Computed values

With PBEsol, we obtain for NbWTa (Amm2, #38) a lowest Γ-point phonon frequency excluding acoustic modes (imaginary reported as negative) of 114.7 cm-1, an electron-phonon interaction constant lambda of 0.580 and an electron MFP at 300 K of 6.658 nm.
Calculations on CrTaSiC3 (P3m1, #156) with HISS yield an electronic DOS in a window of about ±0.2 eV centered on the Fermi energy of 0.136 states/eV per atom, a DOS spin polarization near E_F of 32.25 % and a maximum site-projected spin moment of 2.563 μ_B.
Calculations on ZnHf4C2P (P-6m2, #187) with AM05 yield a formation energy per atom of -0.86 eV/atom.
With HSE06, we obtain for GaFe2B2 (Cmmm, #65) a mean atomic volume of 9.2 Å3/atom.
Calculations on Pt3Hf5 (P-4m2, #115) with r2SCAN yield a mean atomic volume of 18.6 Å3/atom.
Calculations on Zr2SbS (R3m, #160) with OFR2 yield an electronic DOS in a window of about ±0.2 eV centered on the Fermi energy of 0.585 states/eV per atom and an average v_F of 4.863 10⁵ m/s.
With PBEsol, we obtain for inverse perovskite InLa3O a formation energy per atom of -1.49 eV/atom.
With PBEsol, we obtain for NbTi2Mo (Fm-3m) a mean atomic volume of 16.0 Å3/atom.
With PET-OMAD-S (machine-learned potential), we obtain for HgCu2BrCl2I (P1, #1) a polycrystalline transverse sound velocity of 1.180 km s⁻¹ and an elastic Debye temperature θ_D of 132.2 K.
With r2SCAN, we obtain for B3NP2 (Imm2) (-3% uniaxial strain along [010]) a strain energy of 14.65 meV/atom and a uniaxial stress (tension positive) of -16.42 GPa.
Calculations on PtPd2Te3Se3 (R3, #146) with PBEsol yield a bulk modulus B_0 of 73 GPa.
With rSCAN, we obtain for AlPS4 (I-4) (+1.5% biaxial strain in the (001) plane, other dimensions held) a computed lowest direct band-gap energy E_dir of 3.026 eV.